Calculated properties

Calculations on the Sc_Hf–W_Hf pair in monoclinic hafnia (charge 0, spin 1/2, about C1 symmetry, nucleus: W with 7 O at 1.90 to 2.22 Å, part of the defect and with the most spin) with PBEsol on HSE06 geometries (remark: transition-metal guests' couplings missed their lab check; much of the isotropic part may be the PAW potential's error; the PAW potential made test molecules' isotropic parts too large; the orbital term is left out, and may be large; the isotropic part lacks core polarization) yield an isotropic hyperfine parameter a for ¹⁸³W of -107 MHz.
Calculations on a Wᵢ center in zinc-blende gallium arsenide (charge +1, spin 1/2, about C3v symmetry, nucleus: W with 4 Ga at 2.57 to 2.74 Å and 6 As at 2.78 to 2.89 Å, part of the defect and with the most spin) with HSE06 hybrid DFT (remark: transition-metal guests' couplings missed their lab check; much of the isotropic part may be the PAW potential's error; the PAW potential made test molecules' isotropic parts too large; the orbital term is left out, and may be large; the isotropic part lacks core polarization; in a test radical the isotropic part was over 25% off the all-electron value) yield an isotropic hyperfine parameter a for ¹⁸³W of -66.3 MHz.
Calculations on W on Sn's site in rutile SnO2 [P42/mnm] (charge +1, spin 1/2, about D2h symmetry, nucleus: W with 6 O at 1.95 to 1.99 Å, part of the defect and with the most spin) with HSE06 hybrid DFT (remark: transition-metal guests' couplings missed their lab check; sensitive to the k-mesh; much of the isotropic part may be the PAW potential's error; the PAW potential made test molecules' isotropic parts too large; the orbital term is left out, and may be large; the isotropic part lacks core polarization; in a test radical the isotropic part was over 25% off the all-electron value) yield an isotropic hyperfine parameter a for ¹⁸³W of -98.3 MHz.
With HSE06 hybrid DFT, we obtain for the Sr_Hf–W_Hf pair in HZO (HfZrO₄) [Pc] (polar orthorhombic phase, Hf and Zr in alternate (001) planes, charge -2, spin 1, about C1 symmetry, nucleus: W with 7 O at 2.00 to 2.20 Å, part of the defect and with the most spin) (remark: transition-metal guests' couplings missed their lab check; much of the isotropic part may be the PAW potential's error; the PAW potential made test molecules' isotropic parts too large; the orbital term is left out, and may be large; the isotropic part lacks core polarization; in a test radical the isotropic part was over 25% off the all-electron value) an isotropic hyperfine parameter a for ¹⁸³W of -182 MHz.